HfZrO4 (P-4m2, #115)
functional: r2SCAN
mass of Si taken up in step 1 relative to initial sample mass: 16.8 %